Q: What does PBEsol on HSE06 geometries give for the C-K pair (C_Si–Kᵢ) in alpha-quartz SiO₂ (charge 0, spin 1/2, about C1 symmetry, nucleus: K with 7 O at 2.35 to 2.80 Å and 1 C at 3.04 Å, part of the defect, 3.04 Å from the atom with the most spin) (remark: the isotropic part lacks core polarization)?
A: The isotropic ³⁹K hyperfine coupling a is 4.86 MHz and the axial ³⁹K hyperfine coupling b (A∥ = a + 2b) is 0.28 MHz.

Task: estimate the transition-state theory on RPBE with PBEsol's prefactor result for a single magnesium adatom at an A-type step, with its square microfacet, on Pt(111) (remark: the same calculation in r2SCAN+rVV10 missed its lab check on barriers).
Answer: rate per path of hopping on the terrace (25 °C) 3.3e+10 s⁻¹ and rate per path of hopping on the terrace (100 °C) 8.3e+10 s⁻¹

Task: estimate the ωB97M-V//r²SCAN+rVV10 result for SiMe3(NHSiMe3) adsorbed on bare GaN(10-10) (molecular adsorption, coverage 0.55 nm⁻²) (remark: not checked against measurements; at best metastable, as a reacted form is lower in r2SCAN+rVV10).
Answer: adsorption energy (negative if bound) -1.76 eV

Task: estimate the r²SCAN result for Cu diffusion along the Σ11 (332)[1-10] symmetric tilt grain boundary in fcc Al (remark: this method missed its lab check).
Answer: energy of the substitutional Cu above the most stable state of Cu there 0.21 eV, energy of the pair of substitutional Cu and a vacancy on Al sites above the most stable state of Cu there 0.51 eV and energy of the Cu interstitial or interstitialcy above the most stable state of Cu there 0.00 eV

Q: What does PBEsol on HSE06 geometries give for the In-vacancy pair (InGa–VGa) in β-Ga₂O₃ (charge -1, spin 1, on the Ga site with 4 O at a mean 1.84 Å and the Ga site with 6 O at a mean 2.00 Å, about Cs symmetry, nucleus: Ga with 6 O at 1.97 to 2.00 Å, part of the defect, 3.78 Å from the atom with the most spin)?
A: The quadrupole coupling eQVzz/h of ⁶⁹Ga is 10.4 MHz and the net spin on the atom (in its Voronoi cell) is -0.002 electrons.

Task: estimate the r²SCAN ΔSCF on r²SCAN+rVV10 geometries result for an O atom (bonded to C; one of 7 alike) of intact adsorbed Co2(CO)8 on bare CoSi₂(111) slab whose topmost trilayer is Si–Co–Si (surface coverage 0.91 nm⁻²) (remark: not checked against measurements; at best metastable, as a reacted form is lower; a charge-transfer final state, so the main line may lie higher).
Answer: core-level O 1s binding-energy shift (relative to O bonded to C in gaseous Co2(CO)8, a mean over 6 such atoms, after adding the adsorbate-free surface's work function) -1.64 eV and final-state (screening) part of the O 1s shift (relative to O bonded to C in gaseous Co2(CO)8, a mean over 6 such atoms, after adding the adsorbate-free surface's work function) -1.97 eV

Task: estimate the PBEsol on HSE06 geometries result for the P-vacancy pair (PSi–VSi) in 3C-SiC (3C polytype, charge 0, spin 3/2, about Cs symmetry, nucleus: Si with 4 C at 1.84 to 1.90 Å, 1.84 Å from the atom with the most spin, mean of 2 alike) (remark: the isotropic part lacks core polarization).
Answer: isotropic ²⁹Si hyperfine coupling a 7.36 MHz and axial ²⁹Si hyperfine coupling b (A∥ = a + 2b) 0.06 MHz

Task: estimate the HSE result for Si on Hf's site next to a vacancy of O in HfO2 (Pca21) (charge -1, spin 1/2, on the O site with 3 Hf at a mean 2.10 Å, about C1 symmetry, nucleus: Si with 2 O at 1.74 to 1.75 Å, part of the defect and with the most spin) (remark: the electron may be partly the host's own; the isotropic part lacks core polarization).
Answer: principal ²⁹Si hyperfine value (smallest in size) -632 MHz, principal ²⁹Si hyperfine value (middle in size) -640 MHz and principal ²⁹Si hyperfine value (largest in size) -816 MHz